Simulation summary

polar orthorhombic (Pca21) HfO$_{2}$ with Mn on 6.25% of the cation sites and compensating vacancies on 3.12% of the O sites, stress-free boundary conditions, one quasirandom Hf$_{30}$Mn$_{2}$O$_{62}$ simulation cell, whole-cell polarization switching that swaps polar and spacer layers | GGA-PBEsol (remark: not checked against measurements) | switching barrier 70.0 meV per formula unit | energy of the reversed state relative to the start, with the dopants left in place 38.6 meV per formula unit | spontaneous polarization (half the charge switched along c) 49.0 μC/cm²